monoclinic AuPd3W in Cm by PBEsol → density of states within about 0.4 eV of the Fermi level 0.459 states/eV per atom, energy of mixing from WPd4 and WAu4 in the I4/m structure -86.55 meV/atom
Nb4GaS8 in F-43m, neutral O interstitial, 26-atom cell by GFN1-xTB (tight binding) → density of states within about 0.4 eV of the Fermi level 0.753 states/eV per atom
orthorhombic Al3ZnLi2Ni3Sc3 in Imm2 by r²SCAN+rVV10 → density of states within about 0.4 eV of the Fermi level 0.563 states/eV per atom, energy of mixing from ScNiZnAl and ScNiLiAl in the F-43m structure -9.161 meV/atom
C14 Laves phase ScTc2 in P63/mmc, Mg substituting for Sc, 1 in 12 by HSE06 → density of states within about 0.4 eV of the Fermi level 0.589 states/eV per atom